First-principles data

LAK on r2SCAN geometries predicts that an O atom (bonded to 3 In; 3.76 Å from the defect) at an O vacancy (charge +2; the missing O was bonded to 3 In; nearest metals In at 2.4 Å, In at 2.5 Å, Zn at 2.8 Å, In at 3.2 Å and In at 3.4 Å) in amorphous ternary oxide containing indium and zinc in a mole ratio of 2 to 1 (remark: such values missed their lab check; a learned potential made the glass) has an electric quadrupole coupling constant C_Q of the O-17 nucleus of 4.11 MHz. LAK on r2SCAN geometries predicts that an O atom (bonded to 3 In; 2.72 Å from the defect) at interstitial H (charge -1; as H on metal; nearest metals In at 1.9 Å, In at 2.0 Å, In at 2.8 Å, In at 3.3 Å and In at 3.6 Å) in a-In2O3 (remark: such values missed their lab check; a learned potential made the glass; usually not the lowest form at this charge) has an electric quadrupole coupling constant C_Q of the O-17 nucleus of 4.79 MHz.